MS-PBEl gives PtCoCu2Al4 (I4/mmm) an optical reflectivity at a wavelength of 589 nm of 49.67 %, a refractive index at 589 nm of 3.228, an extinction coefficient k at 589 nm of 2.789, a refractive index at 193 nm of 1.524 and an extinction coefficient k at 193 nm of 2.159.
r²SCAN gives a neutral Zr-on-Mo antisite in C15 ZrMo$_2$ (24-atom cell) an optical reflectivity at a wavelength of 589 nm of 64.72 %, a refractive index at 589 nm of 4.084, an extinction coefficient k at 589 nm of 4.523, a refractive index at 193 nm of 1.179 and an extinction coefficient k at 193 nm of 2.947.
mBJ gives a substitutional Ni atom in diamond (C) (1 in 54) an optical reflectivity at a wavelength of 589 nm of 16.08 %, a refractive index at 589 nm of 2.339, an extinction coefficient k at 589 nm of 0.005, a refractive index at 193 nm of 2.557 and an extinction coefficient k at 193 nm of 0.116.
rMS-RPBEl predicts that orthorhombic MoWTl$_2$O$_8$ (Immm, orthorhombic) has an optical reflectivity at a wavelength of 589 nm of 13.75 %, a refractive index at 589 nm of 2.080, an extinction coefficient k at 589 nm of 0.399, a refractive index at 193 nm of 1.554 and an extinction coefficient k at 193 nm of 0.977.
PBEsol predicts that cubic Ba$_2$TaNbO$_6$ (Fm$\bar{3}$m, cubic) has an optical reflectivity at a wavelength of 589 nm of 3.242 % and a refractive index at 193 nm of 1.531.
rev-vdW-DF2 predicts that Mn substituting for Ge in GeS2 (P42/nmc) (1 in 8) (remark: doubtful) has an optical reflectivity at a wavelength of 589 nm of 27.05 %, a refractive index at 589 nm of 3.012, an extinction coefficient k at 589 nm of 0.648, a refractive index at 193 nm of 1.905 and an extinction coefficient k at 193 nm of 1.729.
r²SCAN+rVV10 gives CdHg3S4 (Pm-3m) an optical reflectivity at a wavelength of 589 nm of 32.10 %, a refractive index at 589 nm of 3.574, a refractive index at 193 nm of 1.215 and an extinction coefficient k at 193 nm of 1.573.
MS0 gives monoclinic ZnInAl$_{10}$ (C2/m, monoclinic) an optical reflectivity at a wavelength of 589 nm of 91.34 %, a refractive index at 589 nm of 1.188, an extinction coefficient k at 589 nm of 7.078, a refractive index at 193 nm of 0.116 and an extinction coefficient k at 193 nm of 2.204.
rSCAN gives monoclinic LaPt$_4$Al$_3$ (C2/m, monoclinic) an optical reflectivity at a wavelength of 589 nm of 65.54 %, a refractive index at 589 nm of 2.142, an extinction coefficient k at 589 nm of 3.871, a refractive index at 193 nm of 1.726 and an extinction coefficient k at 193 nm of 1.637.
r²SCAN predicts that tetragonal Y$_3$AgZn$_2$ (P4/mmm, tetragonal) has an optical reflectivity at a wavelength of 589 nm of 55.15 %, a refractive index at 589 nm of 2.550, an extinction coefficient k at 589 nm of 3.185, a refractive index at 193 nm of 1.560 and an extinction coefficient k at 193 nm of 1.922.
SOGGA11 gives monoclinic CuAgCl$_8$ (C2, monoclinic) an optical reflectivity at a wavelength of 589 nm of 11.02 %, a refractive index at 589 nm of 1.724, an extinction coefficient k at 589 nm of 0.575, a refractive index at 193 nm of 1.916 and an extinction coefficient k at 193 nm of 0.035.
PBEsol predicts that triclinic GaInSbAs (P1, triclinic) has an optical reflectivity at a wavelength of 589 nm of 42.32 %, a refractive index at 589 nm of 3.933, an extinction coefficient k at 589 nm of 1.715, a refractive index at 193 nm of 0.805 and an extinction coefficient k at 193 nm of 2.244.
PBEsol gives monoclinic Ba$_4$Sn$_3$TeS$_{12}$ (Pm, monoclinic) an optical reflectivity at a wavelength of 589 nm of 29.75 %, a refractive index at 589 nm of 3.332, an extinction coefficient k at 589 nm of 0.456, a refractive index at 193 nm of 1.696 and an extinction coefficient k at 193 nm of 2.253.
PBEsol predicts that Cd substituting for Si (site 2 of 2) in SiO2 (Ibam) (8.33% Cd) has an optical reflectivity at a wavelength of 589 nm of 2.599 %, a refractive index at 589 nm of 1.363, an extinction coefficient k at 589 nm of 0.118, a refractive index at 193 nm of 1.730 and an extinction coefficient k at 193 nm of 0.070.
r²SCAN predicts that Ag substituting for Cu in orthorhombic CaCuPtO$_4$ (Imma, orthorhombic) (1 in 4) (remark: doubtful: the moment doesn't fit the electron count, so bands are partly filled on this k-mesh) has an optical reflectivity at a wavelength of 589 nm of 20.59 %, a refractive index at 589 nm of 2.614, an extinction coefficient k at 589 nm of 0.325, a refractive index at 193 nm of 2.203 and an extinction coefficient k at 193 nm of 1.264.
r²SCAN gives cubic Ta$_7$Ag (Im$\bar{3}$m, cubic) an optical reflectivity at a wavelength of 589 nm of 61.35 % and a refractive index at 193 nm of 1.311.
LAK predicts that B2 PtAl (Pm$\bar{3}$m, cubic) (remark: doubtful) has an optical reflectivity at a wavelength of 589 nm of 52.62 %, a refractive index at 589 nm of 1.572, an extinction coefficient k at 589 nm of 2.580 and a refractive index at 193 nm of 2.219.
rev-vdW-DF2 predicts that AlGaIn6N6As2 (Cm) has an optical reflectivity at a wavelength of 589 nm of 27.84 %, a refractive index at 589 nm of 3.131, an extinction coefficient k at 589 nm of 0.541, a refractive index at 193 nm of 1.873 and an extinction coefficient k at 193 nm of 1.773.
PBEsol predicts that orthorhombic Nb$_5$Ru (Cmmm, orthorhombic) has an optical reflectivity at a wavelength of 589 nm of 67.88 %, an extinction coefficient k at 589 nm of 4.597, a refractive index at 193 nm of 0.961 and an extinction coefficient k at 193 nm of 2.761.
r²SCAN+D3(BJ) predicts that monoclinic WReS$_2$Se$_2$ (Cm, monoclinic) has an optical reflectivity at a wavelength of 589 nm of 32.37 %, a refractive index at 589 nm of 3.499, an extinction coefficient k at 589 nm of 0.673, a refractive index at 193 nm of 2.007 and an extinction coefficient k at 193 nm of 2.322.
MVS gives orthorhombic AuB (Fmmm, orthorhombic) an optical reflectivity at a wavelength of 589 nm of 39.80 %, a refractive index at 589 nm of 1.243, an extinction coefficient k at 589 nm of 1.797, a refractive index at 193 nm of 1.616 and an extinction coefficient k at 193 nm of 1.827.
LAK gives orthorhombic FeCd$_6$ (Cmcm, orthorhombic) an optical reflectivity at a wavelength of 589 nm of 67.47 %, a refractive index at 589 nm of 2.896, an extinction coefficient k at 589 nm of 4.520, a refractive index at 193 nm of 0.355 and an extinction coefficient k at 193 nm of 1.663.
PBEsol gives orthorhombic Cu$_2$GeTe$_3$ (Cmc2$_1$, orthorhombic) an optical reflectivity at a wavelength of 589 nm of 38.95 %, a refractive index at 589 nm of 3.368, an extinction coefficient k at 589 nm of 1.729, a refractive index at 193 nm of 1.485 and an extinction coefficient k at 193 nm of 2.396.
rSCAN predicts that cubic Mg$_4$Hf$_3$ZrRh$_4$Ga$_4$ (P$\bar{4}$3m, cubic) (remark: doubtful: the k-mesh, or the interpolation on it, may be too coarse) has an optical reflectivity at a wavelength of 589 nm of 40.66 %, a refractive index at 589 nm of 2.854 and an extinction coefficient k at 589 nm of 2.094.